{"formula": "a free-standing (100) film of 6 cation layers cut from polar orthorhombic (Pca21) ZrO2", "case": "polar axis c, with 2 HF taken up on each face per 26 Å² cell", "xc": "r2SCAN+rVV10", "remark": "not checked against measurements; sensitive to the arrangement of H; the k-mesh can miss a band edge", "average ionization potential of the two surfaces [eV]": 7.71, "electron affinity χ (two-surface average) [eV]": 3.23, "computed E_gap (counting any surface states) [eV]": 4.48}
{"formula": "unsupported 5-cation-layer Hf0.5Zr0.5O2 (211) slab cleaved from the antipolar Pbca phase", "case": "indexed on a 10.0 × 5.2 × 5.1 Å cell, Hf and Zr in alternate planes, with 4 H2O taken up on each face per 90 Å² cell", "xc": "r2SCAN+rVV10", "remark": "not checked against measurements; sensitive to the arrangement of H; the k-mesh can miss a band edge", "ionisation potential referenced to the higher of the two faces' vacuum levels [eV]": 6.66, "ionization energy of the surface with the lower vacuum level [eV]": 6.29, "E_vac − E_CBM at the surface with the higher vacuum level [eV]": 2.29, "EA (lower-vacuum-level face) [eV]": 1.92, "computed E_gap (counting any surface states) [eV]": 4.37}